Computed values

- OH-terminated α-cristobalite SiO2(101) with 4.9 single Si-OH groups per nm², band of the O-H stretch of OH bonded to Hf (the 3rd highest in wavenumber of 3 such; one mode per cell) at the reacting site before the step Hf-O-H* + SiH(NMe2)3 → Hf-O-SiH(NMe2)2* + HNMe2 (earlier: HfCl4 binds at O-H and loses Cl as HCl, then H2O replaces the grafted group's Cl with OH, releasing HCl (three times)), 1.6 nm² per periodic cell: PBEsol (remark: not checked against measurements) infrared intensity per cell for polarization perpendicular to the surface 23 km/mol